Q: What does OFR2 give for monoclinic Ga₆N₂P₃Sb [Pm] (remark: doubtful: it includes the strain energy of another functional's geometry)?
A: The E_f is -0.25 eV/atom.

Task: estimate the r2SCAN-L result for orthorhombic MgSe₄Sn₂Sr [Cmmm].
Answer: E_f -1.08 eV/atom

Q: What does SevenNet-0 (machine-learned potential) give for a two-dimensional structure of bismuth oxyiodide?
A: The E_f is -1.08 eV/atom.

Q: What does r2SCAN+rVV10 give for W2Ru3Ni [Cm]?
A: The E_f is 0.17 eV/atom.